First-principles data

According to LDA, Nb4Ru5Zn (P4/mmm) (remark: doubtful: it includes the strain energy of another functional's geometry) has a ΔH_f of -0.21 eV atom⁻¹.

According to BLYP, Zr4Ta2C5 (C2/m) (remark: doubtful: it includes the strain energy of another functional's geometry) has a ΔH_f of -0.90 eV atom⁻¹.

At the vdW-DF2 level, TaIrRh (P63/mmc) (remark: doubtful: it includes the strain energy of another functional's geometry) shows a ΔH_f of -0.44 eV atom⁻¹.

According to HSE06, SrPtGa (P-6m2) (remark: doubtful: it includes the strain energy of another functional's geometry) has a ΔH_f of -0.86 eV atom⁻¹.

At the PET-OMat-S (machine-learned potential) level, Ti4AlN3 MAX phase shows a ΔH_f of -1.50 eV atom⁻¹.

At the LDA level, BaSrMg12Zn8 (P-6m2) (remark: doubtful: it includes the strain energy of another functional's geometry) shows a ΔH_f of -0.14 eV atom⁻¹.

At the r2SCAN level, HfTiNbN3 (P3m1) shows a ΔH_f of -1.65 eV atom⁻¹.

At the rMS-RPBEl level, Ca3ScTi2O9 (P-3m1) shows a ΔH_f of -2.85 eV atom⁻¹.

At the SevenNet-0 (machine-learned potential) level, Yb2Sb4O8BrCl (I4/mmm) shows a ΔH_f of -1.81 eV atom⁻¹.

At the PET-OMAD-S (machine-learned potential) level, Nb2WGe6 (C222) shows a ΔH_f of -0.30 eV atom⁻¹.

According to SevenNet-0 (machine-learned potential), LaCu2GaSn (P4/nmm) has a ΔH_f of -0.48 eV atom⁻¹.

According to r2SCAN, Ag7Zn2Ga2 (Imm2) has a ΔH_f of 0.02 eV atom⁻¹.